Relaxed structures from a DFT study of atomic H adsorbed on Si-terminated IrSi(011) (axes b < a < c) precovered with 4.4 PF3 per nm²

They can include metastable forms and reference structures, such as a clean host or a free molecule. Learned potentials proposed many of the starting structures, and made any amorphous part.

A slab (F21HIr48P7Si48), relaxed in rev-vdW-DF2 with the first 48 atoms held:
125
Lattice="13.176 0 0 -5.5698 11.9409 0 0 0 22.5" pbc="T T F"
Si 6.923 2.416 6
Si -0.296 2.818 6
Si 2.237 5.401 6
Si 8.194 5.803 6
Si -2.449 8.386 6
Si 3.507 8.788 6
Si 6.04 11.371 6
Si -1.179 11.774 6
Ir 0.398 0.6 6.788
Ir 4.62 2.107 6.788
Ir 8.888 3.585 6.788
Ir -0.066 5.092 6.788
Ir 4.201 6.571 6.788
Ir 8.423 8.078 6.788
Ir -0.485 9.556 6.788
Ir 3.737 11.063 6.788
Ir 6.696 0.194 7.05
Ir 10.963 1.672 7.05
Ir 2.009 3.179 7.05
Ir 6.277 4.657 7.05
Ir -2.677 6.164 7.05
Ir 1.59 7.643 7.05
Ir 5.812 9.15 7.05
Ir -3.096 10.628 7.05
Si 2.703 0.961 7.837
Si 8.66 1.364 7.837
Si 11.193 3.947 7.837
Si 3.973 4.349 7.837
Si 6.506 6.932 7.837
Si -0.713 7.334 7.837
Si 1.82 9.917 7.837
Si 7.777 10.319 7.837
Si 12.434 0.724 8.916
Si 5.215 1.126 8.916
Si 7.747 3.709 8.916
Si 0.528 4.111 8.916
Si 3.061 6.694 8.916
Si 9.018 7.096 8.916
Si -1.625 9.68 8.916
Si 4.331 10.082 8.916
Ir 10.131 0.415 9.704
Ir 1.222 1.894 9.704
Ir 5.444 3.401 9.704
Ir 9.712 4.879 9.704
Ir 0.758 6.386 9.704
Ir 5.025 7.864 9.704
Ir -3.929 9.371 9.704
Ir 0.339 10.849 9.704
Ir 7.533 1.493 9.903
Ir -1.384 2.975 9.9
Ir 2.848 4.482 9.897
Ir 7.102 5.963 9.895
Ir -1.832 7.475 9.903
Ir 2.426 8.956 9.899
Ir 6.649 10.471 9.892
Ir -2.276 11.93 9.898
Si -1.112 5.211 10.745
Si 7.306 8.256 10.663
Si 3.546 2.235 10.76
Si 9.479 2.643 10.751
Si 4.747 5.692 10.765
Si 0.101 8.647 10.755
Si 2.675 11.194 10.773
Si -4.594 11.629 10.78
Si 6.162 2.429 11.848
Si 8.545 5.026 11.818
Si 1.471 5.422 11.846
Si -3.185 8.436 11.826
Si -0.847 11.104 11.843
Si 0.055 2.102 11.86
Si 3.914 8.035 11.934
Si 5.241 11.398 11.876
Ir 6.223 4.812 12.426
Ir -2.509 6.186 12.436
Ir 6.85 0.24 12.507
Ir 10.939 1.836 12.525
Ir 2.174 3.216 12.494
Ir 1.56 7.83 12.492
Ir 5.956 9.208 12.476
Ir -3.108 10.799 12.53
Ir 7.992 7.217 12.64
Ir 3.637 5.846 13.115
Ir 4.202 1.29 13.202
Ir 8.325 2.86 13.19
Ir -0.49 4.259 13.187
Ir -1.097 8.769 13.224
Ir 3.281 10.234 13.175
Ir 7.444 11.775 13.164
Si 4.414 3.623 13.322
Si 10.345 4.034 13.325
Si -0.269 6.58 13.316
Si 8.2 9.483 13.302
Si 0.912 9.994 13.345
Si 9.075 0.632 13.407
Si 1.855 1.034 13.376
Si 5.786 6.993 13.642
H 5.933 7.086 15.123
P 7.684 3.431 15.218
P 4.55 0.792 15.318
P -0.449 3.769 15.343
P 3.083 5.732 15.26
P -1.883 8.502 15.279
P 3.314 9.812 15.347
P 6.986 11.622 15.323
F 8.089 4.879 15.691
F 6.2 3.452 15.78
F 2.501 4.379 15.842
F -2.279 7.052 15.775
F -3.186 9.222 15.811
F 6.006 0.63 15.91
F 2.017 6.711 15.891
F 0.436 2.631 15.986
F 11.357 3.381 16.048
F 6.463 10.268 15.953
F -1.642 11.442 15.976
F 11.556 0.652 16.055
F 4.145 8.676 16.052
F 1.932 9.531 16.078
F -0.085 4.933 16.339
F 3.75 11.01 16.278
F -4.957 11.808 16.293
F 4.005 1.824 16.378
F 8.327 2.634 16.418
F 4.198 5.904 16.358
F -0.921 8.858 16.47

A slab (F21HIr48P7Si48), relaxed in rev-vdW-DF2 with the first 48 atoms held:
125
Lattice="13.176 0 0 -5.5698 11.9409 0 0 0 22.5" pbc="T T F"
Si 6.923 2.416 6
Si -0.296 2.818 6
Si 2.237 5.401 6
Si 8.194 5.803 6
Si -2.449 8.386 6
Si 3.507 8.788 6
Si 6.04 11.371 6
Si -1.179 11.774 6
Ir 0.398 0.6 6.788
Ir 4.62 2.107 6.788
Ir 8.888 3.585 6.788
Ir -0.066 5.092 6.788
Ir 4.201 6.571 6.788
Ir 8.423 8.078 6.788
Ir -0.485 9.556 6.788
Ir 3.737 11.063 6.788
Ir 6.696 0.194 7.05
Ir 10.963 1.672 7.05
Ir 2.009 3.179 7.05
Ir 6.277 4.657 7.05
Ir -2.677 6.164 7.05
Ir 1.59 7.643 7.05
Ir 5.812 9.15 7.05
Ir -3.096 10.628 7.05
Si 2.703 0.961 7.837
Si 8.66 1.364 7.837
Si 11.193 3.947 7.837
Si 3.973 4.349 7.837
Si 6.506 6.932 7.837
Si -0.713 7.334 7.837
Si 1.82 9.917 7.837
Si 7.777 10.319 7.837
Si 12.434 0.724 8.916
Si 5.215 1.126 8.916
Si 7.747 3.709 8.916
Si 0.528 4.111 8.916
Si 3.061 6.694 8.916
Si 9.018 7.096 8.916
Si -1.625 9.68 8.916
Si 4.331 10.082 8.916
Ir 10.131 0.415 9.704
Ir 1.222 1.894 9.704
Ir 5.444 3.401 9.704
Ir 9.712 4.879 9.704
Ir 0.758 6.386 9.704
Ir 5.025 7.864 9.704
Ir -3.929 9.371 9.704
Ir 0.339 10.849 9.704
Ir 7.534 1.505 9.911
Ir -1.389 2.982 9.903
Ir 2.849 4.478 9.9
Ir 7.102 5.959 9.893
Ir -1.839 7.47 9.898
Ir 2.415 8.961 9.899
Ir 6.654 10.442 9.937
Ir -2.265 11.939 9.903
Si 4.786 5.638 10.748
Si 2.632 11.234 10.713
Si 3.557 2.245 10.78
Si 9.471 2.676 10.79
Si -1.141 5.228 10.768
Si 7.394 8.191 10.779
Si 0.072 8.665 10.768
Si -4.591 11.636 10.782
Si 0.065 2.18 11.848
Si 1.478 5.435 11.844
Si 3.866 8.067 11.803
Si -3.192 8.457 11.843
Si 5.337 11.468 11.819
Si 6.154 2.46 11.875
Si 8.563 5.125 11.85
Si -0.795 11.102 11.869
Ir 10.98 1.885 12.549
Ir 2.186 3.261 12.522
Ir 6.278 4.84 12.505
Ir -2.506 6.251 12.502
Ir 1.572 7.832 12.476
Ir -3.097 10.848 12.522
Ir 6.846 0.279 12.577
Ir 5.904 9.222 12.575
Ir 3.321 10.285 12.77
Ir 4.196 1.316 13.204
Ir 8.343 2.856 13.193
Ir -0.482 4.301 13.212
Ir 3.648 5.867 13.187
Ir 8.011 7.313 13.177
Ir -1.036 8.849 13.176
Si 9.141 0.604 13.337
Si -0.265 6.623 13.323
Si 5.682 6.989 13.283
Ir 7.434 11.809 13.26
Si 1.832 1.081 13.364
Si 4.414 3.646 13.403
Si 10.348 4.07 13.376
Si 8.267 9.62 13.366
Si 1.031 10.008 13.386
H 5.412 9.317 14.114
P -0.235 3.81 15.346
P 3.067 6.349 15.252
P 8.104 6.827 15.343
P -1.476 8.744 15.342
P 4.284 0.858 15.363
P 7.889 2.75 15.353
P 6.753 11.632 15.361
F 1.588 6.355 15.819
F 3.482 7.777 15.784
F 10.908 0.186 15.869
F 7.388 1.399 16.006
F -1.106 2.67 16.003
F 1.159 3.405 15.972
F 8.98 5.67 15.964
F -1.998 7.399 15.99
F 6.67 10.19 16.022
F -0.386 11.673 16.003
F 2.94 0.505 16.124
F 6.871 3.721 16.061
F 6.747 6.483 16.092
F -2.482 9.722 16.061
F 4.703 2.044 16.316
F 9.112 2.968 16.326
F 8.544 7.98 16.321
F -0.247 8.943 16.314
F -0.615 4.934 16.383
F 3.714 5.501 16.416
F 0.044 0.339 16.477

A slab (F21HIr48P7Si48), relaxed in rev-vdW-DF2 with the first 48 atoms held:
125
Lattice="13.176 0 0 -5.5698 11.9409 0 0 0 22.5" pbc="T T F"
Si 6.923 2.416 6
Si -0.296 2.818 6
Si 2.237 5.401 6
Si 8.194 5.803 6
Si -2.449 8.386 6
Si 3.507 8.788 6
Si 6.04 11.371 6
Si -1.179 11.774 6
Ir 0.398 0.6 6.788
Ir 4.62 2.107 6.788
Ir 8.888 3.585 6.788
Ir -0.066 5.092 6.788
Ir 4.201 6.571 6.788
Ir 8.423 8.078 6.788
Ir -0.485 9.556 6.788
Ir 3.737 11.063 6.788
Ir 6.696 0.194 7.05
Ir 10.963 1.672 7.05
Ir 2.009 3.179 7.05
Ir 6.277 4.657 7.05
Ir -2.677 6.164 7.05
Ir 1.59 7.643 7.05
Ir 5.812 9.15 7.05
Ir -3.096 10.628 7.05
Si 2.703 0.961 7.837
Si 8.66 1.364 7.837
Si 11.193 3.947 7.837
Si 3.973 4.349 7.837
Si 6.506 6.932 7.837
Si -0.713 7.334 7.837
Si 1.82 9.917 7.837
Si 7.777 10.319 7.837
Si 12.434 0.724 8.916
Si 5.215 1.126 8.916
Si 7.747 3.709 8.916
Si 0.528 4.111 8.916
Si 3.061 6.694 8.916
Si 9.018 7.096 8.916
Si -1.625 9.68 8.916
Si 4.331 10.082 8.916
Ir 10.131 0.415 9.704
Ir 1.222 1.894 9.704
Ir 5.444 3.401 9.704
Ir 9.712 4.879 9.704
Ir 0.758 6.386 9.704
Ir 5.025 7.864 9.704
Ir -3.929 9.371 9.704
Ir 0.339 10.849 9.704
Ir 7.537 1.495 9.902
Ir -1.386 2.981 9.899
Ir 2.848 4.483 9.898
Ir 7.103 5.983 9.906
Ir -1.83 7.467 9.923
Ir 2.423 8.956 9.904
Ir 6.65 10.459 9.91
Ir -2.272 11.937 9.902
Si 7.329 8.243 10.72
Si 3.546 2.241 10.767
Si 9.475 2.652 10.755
Si -1.098 5.212 10.779
Si 4.76 5.678 10.77
Si 0.099 8.651 10.777
Si 2.676 11.2 10.781
Si -4.591 11.633 10.79
Si 6.166 2.445 11.846
Si 8.544 5.072 11.791
Si 1.491 5.459 11.847
Si -3.157 8.487 11.808
Si -0.819 11.127 11.848
Si 0.071 2.135 11.854
Si 3.889 8.104 11.873
Si 5.278 11.409 11.876
Ir 6.874 0.268 12.526
Ir 10.96 1.855 12.516
Ir 2.185 3.257 12.504
Ir 6.26 4.845 12.484
Ir -2.556 6.231 12.519
Ir 1.581 7.853 12.52
Ir -3.082 10.839 12.545
Ir 5.984 9.21 12.555
Ir 8.024 7.289 12.872
Ir 4.209 1.307 13.212
Ir 8.333 2.885 13.182
Ir -0.477 4.301 13.188
Ir 3.651 5.859 13.179
Ir -1.068 8.809 13.248
Ir 3.316 10.26 13.19
Ir 7.46 11.808 13.2
Si 4.421 3.631 13.326
Si 10.367 4.021 13.305
Si -0.248 6.616 13.343
Si 9.101 0.656 13.398
Si 1.862 1.079 13.382
Si 5.718 7.016 13.405
Si 8.263 9.566 13.353
Si 0.944 10.025 13.363
H 9.447 6.628 13.824
P 7.744 3.354 15.25
P 4.491 0.808 15.339
P 3.205 5.757 15.343
P -1.788 8.585 15.332
P -0.391 3.836 15.353
P 3.404 9.813 15.352
P 7.014 11.703 15.361
F 6.261 3.374 15.809
F 8.173 4.77 15.797
F -2 7.128 15.922
F -3.161 9.173 15.854
F 5.912 0.484 15.952
F 0.495 2.692 15.984
F 2.684 4.413 15.992
F 4.3 8.688 16.001
F 6.514 10.352 16.016
F -1.865 11.55 15.996
F 11.576 0.734 16.079
F 11.432 3.49 16.107
F 2.199 6.737 16.057
F 2.058 9.47 16.116
F 0.042 5.003 16.321
F 4.433 5.957 16.317
F 3.827 11.003 16.299
F -4.928 11.916 16.324
F 4.053 1.901 16.386
F 8.374 2.487 16.41
F -0.854 9.112 16.482

A slab (F21HIr48P7Si48), relaxed in rev-vdW-DF2 with the first 48 atoms held:
125
Lattice="13.176 0 0 -5.5698 11.9409 0 0 0 22.5" pbc="T T F"
Si 6.923 2.416 6
Si -0.296 2.818 6
Si 2.237 5.401 6
Si 8.194 5.803 6
Si -2.449 8.386 6
Si 3.507 8.788 6
Si 6.04 11.371 6
Si -1.179 11.774 6
Ir 0.398 0.6 6.788
Ir 4.62 2.107 6.788
Ir 8.888 3.585 6.788
Ir -0.066 5.092 6.788
Ir 4.201 6.571 6.788
Ir 8.423 8.078 6.788
Ir -0.485 9.556 6.788
Ir 3.737 11.063 6.788
Ir 6.696 0.194 7.05
Ir 10.963 1.672 7.05
Ir 2.009 3.179 7.05
Ir 6.277 4.657 7.05
Ir -2.677 6.164 7.05
Ir 1.59 7.643 7.05
Ir 5.812 9.15 7.05
Ir -3.096 10.628 7.05
Si 2.703 0.961 7.837
Si 8.66 1.364 7.837
Si 11.193 3.947 7.837
Si 3.973 4.349 7.837
Si 6.506 6.932 7.837
Si -0.713 7.334 7.837
Si 1.82 9.917 7.837
Si 7.777 10.319 7.837
Si 12.434 0.724 8.916
Si 5.215 1.126 8.916
Si 7.747 3.709 8.916
Si 0.528 4.111 8.916
Si 3.061 6.694 8.916
Si 9.018 7.096 8.916
Si -1.625 9.68 8.916
Si 4.331 10.082 8.916
Ir 10.131 0.415 9.704
Ir 1.222 1.894 9.704
Ir 5.444 3.401 9.704
Ir 9.712 4.879 9.704
Ir 0.758 6.386 9.704
Ir 5.025 7.864 9.704
Ir -3.929 9.371 9.704
Ir 0.339 10.849 9.704
Ir 7.534 1.496 9.902
Ir -1.387 2.978 9.895
Ir 2.855 4.49 9.901
Ir 7.114 5.974 9.899
Ir -1.839 7.488 9.894
Ir 2.411 8.948 9.904
Ir 6.649 10.448 9.905
Ir -2.266 11.931 9.899
Si 3.575 2.227 10.745
Si -1.188 5.274 10.666
Si 4.79 5.66 10.748
Si 9.434 2.709 10.767
Si 7.361 8.213 10.781
Si 0.095 8.645 10.786
Si 2.658 11.194 10.765
Si -4.578 11.597 10.751
Si 0.065 2.051 11.818
Si 6.154 2.434 11.849
Si 1.496 5.451 11.819
Si 3.845 8.127 11.839
Si 5.301 11.394 11.848
Si 8.606 5.057 11.936
Si -3.256 8.422 11.879
Si -0.816 11.056 11.864
Ir 10.916 1.831 12.428
Ir 2.192 3.208 12.438
Ir 6.871 0.23 12.522
Ir 6.253 4.843 12.49
Ir -2.532 6.235 12.49
Ir 1.579 7.81 12.545
Ir 5.977 9.212 12.528
Ir -3.121 10.801 12.524
Ir -0.5 4.236 12.64
Ir 8.324 2.864 13.108
Ir 4.208 1.272 13.185
Ir 3.6 5.792 13.185
Ir 7.976 7.259 13.182
Ir -1.042 8.805 13.154
Ir 3.334 10.241 13.214
Ir 7.457 11.848 13.222
Si 9.111 0.635 13.323
Si 1.873 1.058 13.328
Si 4.419 3.601 13.334
Si -0.289 6.501 13.302
Si 5.616 7.007 13.323
Si 8.189 9.608 13.431
Si 0.986 9.988 13.398
Si 10.466 4.016 13.641
H 10.602 4.108 15.126
P 12.419 0.688 15.2
P 2.777 5.655 15.239
P 4.255 0.788 15.342
P 7.782 2.751 15.259
P -1.518 8.642 15.312
P 3.892 9.673 15.264
P 7.991 6.836 15.354
F -0.185 2.121 15.546
F 1.824 4.461 15.629
F 4.211 8.191 15.734
F 10.967 0.94 15.783
F 6.316 3.037 15.785
F 1.907 6.804 15.887
F -2.924 8.993 15.94
F 5.169 10.303 15.936
F -2.341 11.688 15.95
F 8.013 1.383 16.031
F 6.934 5.843 15.989
F 5.539 0.274 16.089
F 9.259 6.339 16.139
F -1.304 7.256 16.051
F 3.888 1.978 16.313
F 8.53 3.654 16.308
F 7.639 8.074 16.272
F -0.623 9.495 16.293
F 3.819 5.489 16.408
F 2.864 10.022 16.411
F 7.442 11.877 16.454

A slab (F21HIr48P7Si48), relaxed in rev-vdW-DF2 with the first 48 atoms held:
125
Lattice="13.176 0 0 -5.5698 11.9409 0 0 0 22.5" pbc="T T F"
Si 6.923 2.416 6
Si -0.296 2.818 6
Si 2.237 5.401 6
Si 8.194 5.803 6
Si -2.449 8.386 6
Si 3.507 8.788 6
Si 6.04 11.371 6
Si -1.179 11.774 6
Ir 0.398 0.6 6.788
Ir 4.62 2.107 6.788
Ir 8.888 3.585 6.788
Ir -0.066 5.092 6.788
Ir 4.201 6.571 6.788
Ir 8.423 8.078 6.788
Ir -0.485 9.556 6.788
Ir 3.737 11.063 6.788
Ir 6.696 0.194 7.05
Ir 10.963 1.672 7.05
Ir 2.009 3.179 7.05
Ir 6.277 4.657 7.05
Ir -2.677 6.164 7.05
Ir 1.59 7.643 7.05
Ir 5.812 9.15 7.05
Ir -3.096 10.628 7.05
Si 2.703 0.961 7.837
Si 8.66 1.364 7.837
Si 11.193 3.947 7.837
Si 3.973 4.349 7.837
Si 6.506 6.932 7.837
Si -0.713 7.334 7.837
Si 1.82 9.917 7.837
Si 7.777 10.319 7.837
Si 12.434 0.724 8.916
Si 5.215 1.126 8.916
Si 7.747 3.709 8.916
Si 0.528 4.111 8.916
Si 3.061 6.694 8.916
Si 9.018 7.096 8.916
Si -1.625 9.68 8.916
Si 4.331 10.082 8.916
Ir 10.131 0.415 9.704
Ir 1.222 1.894 9.704
Ir 5.444 3.401 9.704
Ir 9.712 4.879 9.704
Ir 0.758 6.386 9.704
Ir 5.025 7.864 9.704
Ir -3.929 9.371 9.704
Ir 0.339 10.849 9.704
Ir 7.533 1.496 9.889
Ir -1.368 2.993 9.914
Ir 2.84 4.483 9.901
Ir 7.116 5.979 9.903
Ir -1.836 7.467 9.9
Ir 2.414 8.948 9.9
Ir 6.651 10.461 9.903
Ir -2.273 11.936 9.903
Si 9.53 2.652 10.695
Si 4.761 5.675 10.743
Si 3.522 2.244 10.754
Si -1.147 5.241 10.777
Si 7.356 8.221 10.757
Si 0.096 8.634 10.763
Si 2.698 11.186 10.768
Si -4.597 11.636 10.785
Si 6.086 2.433 11.818
Si -3.202 8.413 11.838
Si -0.839 11.105 11.842
Si 0.08 2.108 11.887
Si 8.609 5.111 11.866
Si 1.436 5.428 11.865
Si 3.849 8.133 11.854
Si 5.261 11.429 11.881
Ir 6.243 4.846 12.446
Ir 6.86 0.234 12.457
Ir 2.193 3.237 12.524
Ir -2.503 6.244 12.525
Ir 1.552 7.818 12.524
Ir 5.997 9.221 12.5
Ir -3.101 10.806 12.527
Ir 10.954 1.831 12.556
Ir 8.299 2.841 12.658
Ir -0.531 4.245 13.111
Ir 4.241 1.326 13.216
Ir 3.63 5.86 13.175
Ir 7.986 7.212 13.173
Ir -1.056 8.843 13.208
Ir 3.32 10.255 13.171
Ir 7.474 11.814 13.197
Si 4.422 3.65 13.318
Si 5.649 7.031 13.312
Si 8.223 9.556 13.321
Si 0.968 10.012 13.329
Si 9.066 0.694 13.38
Si 1.905 1.041 13.428
Si -0.308 6.597 13.391
Si 10.235 4.03 13.59
H 9.921 4.12 15.047
P 5.169 1.122 15.214
P -1.823 9.117 15.249
P -0.368 3.777 15.261
P 3.195 5.766 15.339
P 8.104 6.504 15.278
P 3.424 9.834 15.341
P 7.052 11.671 15.366
F 6.209 2.26 15.568
F 7.448 5.129 15.692
F -3.324 8.872 15.699
F 0.46 11.865 15.793
F 1.004 3.338 15.902
F -1.716 10.53 15.937
F 11.245 0.088 16.042
F 11.911 2.69 15.972
F 1.798 6.098 15.991
F 9.465 6.32 16.049
F 2.388 8.845 16.021
F 4.727 9.294 16.039
F 3.475 4.409 16.11
F 7.28 10.283 16.095
F -0.702 4.963 16.247
F 0.393 0.566 16.314
F 4.094 6.666 16.272
F 7.381 7.407 16.348
F 3.156 11.055 16.305
F -1.132 8.283 16.397
F 4.227 1.321 16.463

A slab (F21Ir48P7Si48), relaxed in rev-vdW-DF2 with the first 48 atoms held:
124
Lattice="13.176 0 0 -5.5698 11.9409 0 0 0 22.5" pbc="T T F"
Si 6.923 2.416 6
Si -0.296 2.818 6
Si 2.237 5.401 6
Si 8.194 5.803 6
Si -2.449 8.386 6
Si 3.507 8.788 6
Si 6.04 11.371 6
Si -1.179 11.774 6
Ir 0.398 0.6 6.788
Ir 4.62 2.107 6.788
Ir 8.888 3.585 6.788
Ir -0.066 5.092 6.788
Ir 4.201 6.571 6.788
Ir 8.423 8.078 6.788
Ir -0.485 9.556 6.788
Ir 3.737 11.063 6.788
Ir 6.696 0.194 7.05
Ir 10.963 1.672 7.05
Ir 2.009 3.179 7.05
Ir 6.277 4.657 7.05
Ir -2.677 6.164 7.05
Ir 1.59 7.643 7.05
Ir 5.812 9.15 7.05
Ir -3.096 10.628 7.05
Si 2.703 0.961 7.837
Si 8.66 1.364 7.837
Si 11.193 3.947 7.837
Si 3.973 4.349 7.837
Si 6.506 6.932 7.837
Si -0.713 7.334 7.837
Si 1.82 9.917 7.837
Si 7.777 10.319 7.837
Si 12.434 0.724 8.916
Si 5.215 1.126 8.916
Si 7.747 3.709 8.916
Si 0.528 4.111 8.916
Si 3.061 6.694 8.916
Si 9.018 7.096 8.916
Si -1.625 9.68 8.916
Si 4.331 10.082 8.916
Ir 10.131 0.415 9.704
Ir 1.222 1.894 9.704
Ir 5.444 3.401 9.704
Ir 9.712 4.879 9.704
Ir 0.758 6.386 9.704
Ir 5.025 7.864 9.704
Ir -3.929 9.371 9.704
Ir 0.339 10.849 9.704
Ir 7.536 1.495 9.903
Ir -1.384 2.979 9.904
Ir 2.847 4.481 9.897
Ir 7.104 5.972 9.894
Ir -1.832 7.475 9.908
Ir 2.423 8.956 9.903
Ir 6.649 10.463 9.91
Ir -2.272 11.936 9.899
Si 7.317 8.248 10.707
Si 3.547 2.24 10.763
Si 9.477 2.655 10.762
Si -1.117 5.219 10.758
Si 4.759 5.679 10.764
Si 0.1 8.649 10.771
Si 2.675 11.199 10.782
Si -4.592 11.633 10.783
Si 6.172 2.441 11.844
Si 8.572 5.078 11.828
Si 1.494 5.45 11.849
Si -3.171 8.454 11.829
Si -0.825 11.113 11.846
Si 0.064 2.127 11.861
Si 3.882 8.111 11.871
Si 5.262 11.427 11.88
Ir 6.865 0.26 12.519
Ir 10.949 1.862 12.538
Ir 2.187 3.244 12.503
Ir 6.257 4.837 12.466
Ir -2.494 6.217 12.479
Ir 1.576 7.851 12.516
Ir -3.09 10.828 12.529
Ir 5.958 9.233 12.564
Ir 8.014 7.27 12.747
Ir 4.211 1.302 13.205
Ir 8.331 2.885 13.19
Ir -0.476 4.28 13.187
Ir 3.65 5.857 13.168
Ir -1.079 8.795 13.236
Ir 3.301 10.264 13.196
Ir 7.454 11.803 13.189
Si 4.423 3.628 13.318
Si 10.356 4.056 13.342
Si -0.248 6.601 13.328
Si 8.248 9.54 13.321
Si 9.089 0.659 13.412
Si 1.866 1.062 13.378
Si 5.72 7.018 13.373
Si 0.932 10.018 13.369
P 7.711 3.396 15.24
P 4.527 0.792 15.325
P -0.366 3.816 15.343
P 3.215 5.758 15.336
P -1.85 8.526 15.298
P 3.398 9.816 15.357
P 7.031 11.686 15.355
F 6.226 3.398 15.798
F 8.107 4.836 15.751
F -2.177 7.066 15.822
F -3.186 9.193 15.823
F 5.97 0.557 15.928
F 0.533 2.682 15.975
F 2.709 4.412 15.994
F 4.294 8.69 16.002
F 6.532 10.336 16.012
F -1.737 11.474 15.973
F 11.604 0.719 16.087
F 11.465 3.462 16.107
F 2.206 6.735 16.052
F 2.054 9.48 16.128
F 0.06 4.994 16.301
F 4.449 5.971 16.3
F 3.833 11.007 16.298
F -4.9 11.893 16.305
F 4.025 1.845 16.385
F 8.358 2.574 16.421
F -0.903 8.944 16.482
